DFT results

Within DFT-HSE06, a neutral Al vacancy (next to 4 As) in InAlPAs (Pmm2) (32-atom cell) (remark: doubtful: the moment doesn't fit the electron count, so bands are partly filled on this k-mesh) is found to have a calculated width of the largest electronic gap close to EF of 0.953 eV, a calculated E_gap (HOMO-LUMO) of 0.000 eV, a cell spin magnetic moment of 2 Bohr magnetons and a highest spin moment of any atom of 0.339 Bohr magnetons. AgPb2ClBr4 (C2/m, no. 12) was studied in DFT-PBEsol, where its S-wave velocity of the polycrystalline material equals 1.395 km s⁻¹ and its ΘD (elastic) equals 155.5 K. A Si_As center in B1 InAs (6.25% Si) was studied in DFT-r2SCAN, where its electronic density of states near the Fermi level (within about 0.4 eV) equals 0.520 states/eV per atom. Within DFT (LDA), the (101) surface of PtAu4Cu5 (P4/mmm) (11.0 Å film) (remark: doubtful) is found to have an electronic density of states near the Fermi level (within about 0.2 eV) of 0.395 states/eV per atom.